Computed values

| Compound | Space group | System | Functional | Result |
|---|---|---|---|---|
| VSiF6 (11-20) | R-3 | F termination above F and F | r²SCAN+U | E − E_VBM of occupied surface states 0.28 eV; surface LUMO depth below the bulk conduction band minimum 1.67 eV; mean of the two principal surface stresses (tension positive) 0.4 N/m |
| silver bismuth tungstate (AgBiW2O8) | I-4 | (112) slab, O termination above O, from the bulk band edges | r2SCAN | electron affinity χ 4.24 eV |
| monoclinic HfO2 | P21/c | Sr on Hf's site next to W on Hf's site | r2SCAN | binding energy E_b for (Sr(Hf)–W(Hf))^0 formed from Sr(Hf)^-2 + W(Hf)^+2 (positive if bound) 1.21 eV; binding energy E_b for (Sr(Hf)–W(Hf))^-1 formed from Sr(Hf)^-2 + W(Hf)^+1 (positive if bound) 0.70 eV; binding energy E_b for (Sr(Hf)–W(Hf))^-2 formed from Sr(Hf)^-2 + W(Hf)^0 (positive if bound) 0.19 eV; binding energy E_b for (Sr(Hf)–W(Hf))^-3 formed from Sr(Hf)^-2 + W(Hf)^-1 (positive if bound) -0.34 eV |
| gamma-lithium metaborate | - | Be at the B position (Be(B)) | r²SCAN with HSE06 band edges | acceptor ionization energy (0/-1) 1.97 eV; trap depth E_c − E_t (0/-1) 7.24 eV |